| compound | space group | system | theory | remark | result |
|---|---|---|---|---|---|
| interfacial Pd in the Cu(111)/Ti-TiN(111) coincidence interface (Ti-terminated TiN) | - | area per solute 0.66 nm², supercell with 4:3 surface cells, rotation angle 30°, in-plane strains in TiN of -2.4% and -2.4% | DFT (r2SCAN) | this method missed its lab check; an idealized interface, with no sites tried inside the TiN; the conductor would break within itself first | Rice-Wang embrittlement energy per solute atom, signed negative for embrittlers and positive for cohesion enhancers, solute ending up on the Cu fracture surface 0.07 eV; change in work of separation per unit area (solute on the Cu fracture surface) 0.02 J/m2 |
| bare (111) face of copper | - | bis(cyclopentadienyl)ruthenium adsorbed on a full inhibitor layer of ethanol (bound by EtOH → C2H5O* + ½ H2; 4.7 per nm²), less one molecule per cell,, at a gas pressure of 10 Pa, in a 1.48 nm² simulation cell | transition-state theory on rev-vdW-DF2//r2SCAN+rVV10 | not checked against measurements; with estimated vibrations | log10 θ$_{eq}$ of the intact molecule at 250 °C, neglecting reactions -8.6 |
| polar Pca2_1 Hf$_{0.5}$Zr$_{0.5}$O$_2$(001) slab between the (110) faces of two tungsten electrodes shorted together | - | 8 cation planes thick, ordered alloy, bcc W strained to fit the film, abrupt single-domain model, polarization counted from cubic fluorite, with 1 O added for each outermost cation at its top interface, polarized toward the top interface | r2SCAN+rVV10 | not checked against measurements | out-of-plane zero-field polarization of the structure at the film center, relative to cubic fluorite 53.3 μC/cm2; D at the film center 53.1 μC/cm2; relative change in out-of-plane lattice spacing from bulk to film center at the same in-plane lattice 0.0 %; mean out-of-plane polar cation–anion displacement δ$_z$ in the bulk crystal 0.29 angstrom |
| interstitial P at the Σ7 (321)[-111] symmetric tilt grain boundary in bcc W | - | 1 P per 0.38 nm² of GB, tension ⊥ GB, 0 K, fixed lateral cell, 60-site bicrystal, min. lateral size 5.5 Å, GB–GB distance 13 Å, ε = 0 at the clean bicrystal's length | DFT (r2SCAN) | - | distance between the W-W neighbours that the load stretches most (at the highest stress) 3.93 Å; radius of the largest void, to the nearest nucleus (at the highest stress) 2.6 Å; largest lateral slip between neighbouring atoms (at the highest stress) 0.5 Å |
| CH$_3$C(CH$_2$)(CH$_3$)NH$_2$* → CH$_3$C(CH)(CH$_3$)NH$_2$* + H* on Mo(110) | - | - | rev-vdW-DF2 | this method missed its lab check | reaction barrier measured from the adsorbed reactant 0.45 eV |
| IM2 (aqueous Al–N cleavage by HF$_2$⁻, Al(OH)$_2$(H$_2$O)-NHAl(OH)$_2$(H$_2$O) cluster model of AlN) | - | 3 further explicit waters, etchant at 1 mol/L, a path on which the metal first binds the new group; at this point: with the bond whole and a new group other than water on the metal | B3LYP-D4/C-PCM | - | Al(central)–N(leaving) bond length 1.941 angstrom |
| cubic LiRuGa$_2$ intermetallic | Fm-3m, no. 225 | cell and coordinates from the r²SCAN meta-GGA | r2SCAN with spin–orbit coupling + Boltzmann transport with a constant mean free path | not checked against measurements | three-axis average of the transverse orbital MR at a field-mean free path product of 100 T nm 0.34 %; three-axis average of the transverse orbital MR at a field-mean free path product of 1000 T nm 15 %; three-axis-averaged longitudinal orbital magnetoresistance at Bλ = 100 T·nm 0.17 %; three-axis-averaged longitudinal orbital magnetoresistance at Bλ = 1000 T·nm 7.2 % |
| α-cristobalite SiO$_2$(101) slab bearing 4.9 single silanols (≡Si-OH) per square nanometer of surface | - | band of the scissor of CH2 bonded to two C (one mode per cell) at the reacting site after the step O-H* + Ru(EtCp)(dmpd) → O-Ru(EtCp)* + Hdmpd (dmpd = 2,4-dimethylpentadienyl), simulation cell of 1.6 nm² | DFT-PBEsol | not checked against measurements; the product may have lower forms; rough, from few k-points | per-cell infrared absorption intensity summed over x and y in the surface plane 6.1 km/mol |
| glassy Ga$_2$O$_3$ | - | O atom (neighbours Ga at 1.84 Å (which has 3 O), Ga at 1.94 Å (5 O), Ga at 1.99 Å (6 O); 2.9 Å from the defect) at an O vacancy (charge +1; the missing O was bonded to 3 Ga; nearest metals Ga at 1.6 Å, Ga at 1.9 Å, Ga at 2.3 Å, Ga at 3.0 Å and Ga at 3.7 Å) | HSE06 on r2SCAN geometries | a learned potential made the glass; this form is never the stable one in HSE06 | integrated s spin density within the atom's PAW sphere 0.005 electrons; p-orbital spin population in the atom's PAW sphere 0.048 electrons |
| bare RuAl(110) | - | surface Ru atom (bonded to 6 Al and 4 Ru, and to Zn of the adsorbate; level with the adsorbate-free surface's top heavy atom; one of 2 alike) beside reacted ZnMe2 (split into CH3Zn (on Ru) and CH3 (on Al and Ru)), coverage 1.00 per nm² | r2SCAN+rVV10 | other products may be lower | shortest Ru–Al bond length 2.56 angstrom; largest bonded Ru–Al distance 2.60 angstrom; shortest Ru-Ru bond distance 2.90 angstrom; longest Ru–Ru bond 3.10 angstrom; r(Ru_surf–Zn_ads) 2.54 angstrom |
| CH$_2$CHCHC* → CHCHCHC* + H* on Rh(111) | - | - | r2SCAN+rVV10//rev-vdW-DF2 | the same calculation in rev-vdW-DF2 missed its lab check; the slab's lower magnetic state isn't used | reaction barrier measured from the adsorbed reactant 0.59 eV |
| amorphous In-Ga-Zn oxide (In:Ga:Zn = 1:3:2) | - | O atom (neighbours Zn at 1.96 Å (which has 5 O), Zn at 2.05 Å (5 O), Zn at 2.05 Å (5 O), In at 2.11 Å (6 O)), defect-free, quenched sample 3 | r2SCAN ΔSCF | not checked against measurements; a learned potential made the glass | O 1s core-level shift (CLS) from the mean O binding energy in the pristine film -0.44 eV |
| Ti substituting for Si at the metastable form of the coincidence interface of C54 TiSi2(001) with N-terminated TiN(111) | - | substituting on the most open Si site, one antisite atom per 1.38 nm², matched at 7:19 surface cells, rotated by 4.2°, TiN strained by -3.1% and -3.6%, with a the shortest axis and c the longest | DFT (r2SCAN) | not checked against measurements; an idealized interface, with no sites tried inside the TiN; the clean interface may be only metastable | solute segregation energy, referenced to a substitutional site in bulk TiSi$_2$ (negative values favour segregation) -1.30 eV |
| the hcp Ru(0001) / 7 atomic planes of hcp Ti(0001) / hcp Ru(0001) junction | - | listed from the bottom up, matched at 16:13:16 surface cells, strained by up to 1.5%, each crystal's close-packed rows turned from the last one's by 14° then 14° | DFT-PBEsol | the same calculation in r2SCAN missed its lab check; an idealized interface | adhesion energy per unit area between the Ti and the upper Ru 5.31 J/m2 |
| 3C-SiC | F-43m, no. 216 | substitutional Ni on the Si site (NiSi), net magnetization 2 μB (q = 0), 3 μB (q = -1) | hybrid DFT (HSE06) | such values missed their lab check | energy released on relaxing charge state 0 from the equilibrium geometry of charge state -1 to its own 0.26 eV; Huang–Rhys factor in charge state 0, starting from the geometry of charge state -1 3.7; effective phonon frequency ħΩ for charge state 0 in the 0/-1 configuration coordinate diagram 59 meV; energy released on relaxing charge state -1 from the equilibrium geometry of charge state 0 to its own 0.28 eV; Huang–Rhys factor in charge state -1, starting from the geometry of charge state 0 3.8; effective phonon frequency ħΩ for charge state -1 in the 0/-1 configuration coordinate diagram 62 meV |
| interstitial Li impurity in hydrogenated silicon carbonitride dielectric (amorphous SiCN:H, [H] = 39 at.%) | - | charge state 0, averaged over cells | r2SCAN+rVV10 on r2SCAN geometries | not checked against measurements; the glass is a bond-switching model; charge or spin leaves the guest in some cells | diffusion barrier for 10 Å of travel starting at the global-minimum site 1.23 eV |
| wurtzite ZnO with Mg on 50% of the cation sites, with the dopants filling whole columns along c | - | stress-free, Zn24Mg24O48 cell | DFT (r2SCAN) | the same calculation in r2SCAN+rVV10 missed its lab check | high-frequency dielectric constant perpendicular to the c axis 3.38; high-frequency dielectric constant parallel to the c axis 3.45 |
| a free-standing (100) film of 6 cation layers cut from cubic (Fm-3m) HfO2 | - | bare, held to its symmetry | one-shot HSE06 on r2SCAN+rVV10 orbitals and geometries | not checked against measurements; keeps its phase only while its symmetry is held; the k-mesh can miss a band edge | mean ionization potential (IP) of the top and bottom surfaces 7.63 eV; electron affinity χ (two-surface average) 3.94 eV; computed band gap E$_g$ (counting any surface states) 3.69 eV |
| hexagonal zirconium antimonide (Zr$_5$Sb$_4$) | P6$_3$/mcm, no. 193 | cell and coordinates from the r²SCAN meta-GGA | DFT (r2SCAN) | - | G/A (ballistic) across (0001) 0.501 ×10¹⁵ S/m²; G/A (ballistic) across (10-10) 0.313 ×10¹⁵ S/m²; G/A (ballistic) across (11-20) 0.317 ×10¹⁵ S/m²; G/A (ballistic) across (10-11) 0.456 ×10¹⁵ S/m² |
| gas-phase reaction Mo(PhMe)2 → Mo(PhMe) + PhMe | - | - | a collision-limit estimate on PBE0-D3(BJ) with Lindemann falloff | not checked against measurements | upper bound on the rate constant as log10(k/s⁻¹), 300 °C, 100 Pa N$_2$ -11.1 |
| amorphous oxide of In and Zn in the atomic ratio 5:1 | - | O atom (bonded to 3 In at 2.08 to 2.13 Å), pristine, quenched model 2 | DFT (r2SCAN) | such values missed their lab check; a learned potential made the glass | oxygen-17 quadrupolar coupling C_Q 4.24 MHz; quadrupole asymmetry parameter η 0.08 |
| the reaction RhCl(CO)2* → RhCl(CO)* + CO* on Al/Rh-terminated RhAl(110) | - | - | optB88-vdW//rev-vdW-DF2 | the same calculation in rev-vdW-DF2 missed its lab check; it probably has a faster way to split | reaction barrier measured from the adsorbed reactant 0.18 eV; transition-state energy referenced to the vapour-phase reactant -3.11 eV |
| interstitial O$_2$ molecule in a-InGaO with In:Ga = 1:2 | - | E$_F$ = E$_C$, O$_2$ gas reference, site bordering a void, molecular O$_2$ with S = 1 for q = 0, O–In bond length 2.48 Å, other O without metal bonds | DFT (r2SCAN) | a learned potential made the glass; not checked against measurements, and a related check on crystals missed; without dispersion; one site in one model | formation energy at charge 0 1.29 eV; formation energy at charge -1 0.65 eV; formation energy at charge -2 0.09 eV |
| dissociation of gaseous GeF$_3$(NH$_2$) into GeF$_3$ and NH$_2$ | - | - | PBE0-D3(BJ)//ωB97X-D3(BJ) | not checked against measurements | 0 K bond dissociation energy 3.73 eV |
| single gas-phase pair of neutral He and N atoms | - | lowest electronic state found, relative to the separated-atom limit | scalar-relativistic MP2 | not checked against measurements | pair potential V(r) at r = 2 Å 0.269 eV; pair potential V(r) at r = 2.2 Å 0.120 eV; pair potential V(r) at r = 2.4 Å 0.051 eV; pair potential V(r) at r = 2.6 Å 0.020 eV |
| interstitial H in amorphous InGaZnO4 of low density (5.24 g/cm³) | - | charge +1, as a hydroxyl whose O is bonded to In at 2.13 Å, In at 2.19 Å, with the next O 1.78 Å from H | DFT (r2SCAN) | a learned potential made the glass; this method's wavenumbers just missed their lab check | harmonic O-H stretching frequency 3275 cm^-1; length of the O–H bond 0.987 angstrom; net charge on H by Bader partitioning 0.61 e |
| symmetric [1-10] tilt grain boundary on the (112) plane of C11b MoSi$_2$ containing Cu in place of Si | - | solute coverage 1.22 atoms/nm² | DFT (r2SCAN) | not checked against measurements | energy of segregation from the same kind of site in bulk MoSi$_2$ to the most stable site (negative if bound) -0.68 eV |
| gas-phase ion-pair formation e⁻ + GeCl2(py) → GeCl2⁻ + pyridine⁺ + e⁻ | - | py: pyridine | ωB97M-V//ωB97X-D3(BJ) | not checked against measurements | thermochemical threshold E$_{th}$(0 K) 8.66 eV |
| wurtzite AlN | P63mc | Ca migration by the interstitial mechanism, path: the lowest for long-range travel within one plane, charge +2 | DFT (r2SCAN) | not checked against measurements | lowest eigenvalue of the saddle-point elastic dipole tensor relative to the orientation-averaged ground state (positive for lattice expansion) -6.9 eV; intermediate principal value of the saddle-point elastic dipole tensor relative to the orientation-averaged ground state (positive = expansive) -6.4 eV; max. principal value of the migration dipole tensor, transition state minus orientational average of the ground state (> 0 for expansion) 7.6 eV |
| CH$_2$C* → CHC* + H* on the Si-terminated NiSi$_2$(111) surface | - | - | RPBE//rev-vdW-DF2 | - | reaction barrier measured from the adsorbed reactant 1.41 eV |
| aqueous cleavage of the Hf-O bond of Hf(OH)3-OTi(OH)3 (a cluster model of doped or mixed HfO2) by HF | - | 3 extra explicit H2O, [etchant] = 1 M, incoming ligand coordinates to the metal first | r2SCAN-D4/SMD//B3LYP-D4 | this method missed its lab check; includes the metal's uptake of water; the metal may hold too few waters; forms with a further bridge, which can be much lower, were left out | reactant-complex free energy at 25 °C, referenced to the free reactants -58.5 kJ mol⁻¹; activation free energy from the separated reactants to the first transition state (Hf–F bond formation) at 25 °C -27.6 kJ mol⁻¹; Gibbs free energy at 25 °C of intermediate Int1 (after the metal binds a new ligand other than water, before bond cleavage) referenced to the infinitely separated reactants -93.6 kJ mol⁻¹; ΔG of TS2 vs. separated reactants (H transfer, 25 °C) -53.3 kJ mol⁻¹; ΔG of the second intermediate vs. separated reactants (bond intact, new ligand other than H2O on the metal, 25 °C) -70.1 kJ mol⁻¹; TS3 free energy vs. free reactants (Hf-O bond rupture, 25 °C) -29.5 kJ mol⁻¹ |
| the aqueous oxidation of the Ge-S bond of GeH2(OH)-SGeH3 (a cluster model of GeS2) by H2O2 | - | 3 further explicit waters, etchant at 1 mol/L, multistep oxidation | r2SCAN-D4/SMD//B3LYP-D4 | this method missed its lab check | reactant-complex free energy at 25 °C, referenced to the free reactants 19.0 kJ mol⁻¹; Gibbs energy of the first transition state relative to the separated reactants (S-O forms, O-O breaks and 2 H transfers, 25 °C) 90.2 kJ/mol; Gibbs energy of the first intermediate relative to the separated reactants (with the bond whole after the oxidant has split, 25 °C) -85.9 kJ/mol; free energy at 25 °C of the second activated complex (2 hydrogen transfers) relative to the sum of the individual reactant free energies -93.2 kJ mol⁻¹; Gibbs energy of the second intermediate relative to the separated reactants (with the bond whole after the oxidant has split, 25 °C) -122.2 kJ/mol; Gibbs energy of the third intermediate relative to the separated reactants (adduct after the oxidant has split, 25 °C) -112.2 kJ/mol |